Computed values

Within PET-MAD-S 1.6+D3(BJ) (machine-learned potential), In2AlGaSb4 (No. 111) is found to have an energy of mixing from InAlSb2 and InGaSb2 in the P-4m2 structure of 1.773 meV/atom.